1. ScYAl2O6 (No. 164), (11-20) in-plane biaxial strain of +1.6%: DFT (PBEsol) electron effective mass m* 0.42 m0